Simulation summary

r²SCAN run on NiIr3Ge4 [Pm] finished: average Bader charge of Ni = -0.01 e, average Bader charge of Ir = -0.67 e, average Bader charge of Ge = 0.50 e
r²SCAN run on K₂TlZn₂F₇ [I4/mmm, tetragonal] finished: average Bader charge of K = 0.89 e, average Bader charge of Tl = 0.89 e, average Bader charge of Zn = 1.51 e, average Bader charge of F = -0.81 e
r2SCAN+rVV10 run on TlOsOCl₄ [C2/m, monoclinic] finished: average Bader charge of Tl = 0.79 e, average Bader charge of Os = 1.95 e, average Bader charge of O = -0.91 e, average Bader charge of Cl = -0.46 e
r²SCAN run on K2RuONCl5 [Pnma] finished: average Bader charge of K = 0.88 e, average Bader charge of Ru = 1.38 e, average Bader charge of O = -0.35 e, average Bader charge of N = 0.22 e, average Bader charge of Cl = -0.60 e